Computed values

At the DFT (PBEsol) level, the Pt impurity on the (111) surface of copper (Cu) (Fm$\bar{3}$m) (unreconstructed, with the A step (close-packed, with a square microfacet), on the vicinal (557) surface with terraces 12.4 Å wide, one Pt per 7.6 Å of step, relative to Pt in place of a top-layer Cu atom in the terrace's middle) (remark: not checked against measurements) shows a substitutional site energy at a step-edge Cu position of 0.29 eV, a site energy of the solute embedded in the lower terrace in place of a top-layer copper atom at the step foot of -0.06 eV, an E$_{site}$ (solute adatom attached to the step, μ_Cu = E$_{bulk}$ per atom) of 0.90 eV and an E$_{site}$ (solute adatom on the terrace, μ_Cu = E$_{bulk}$ per atom) of 2.03 eV.